Computed values

1. dangling-bond center on nitrogen bonded to two silicon atoms in the interfacial region of SiO₂ on Si₃N₄, within non-crystalline Si₃N₄, 4.4 Å from interface no. 1: DFT-r2SCAN (remark: one site in one model; shallow levels aren't counted) energetically favored charge state with the Fermi level at the top of the valence band of amorphous Si₃N₄ 0.00 e, equilibrium defect charge in the n-type limit, EF = EC of amorphous Si₃N₄ -1 e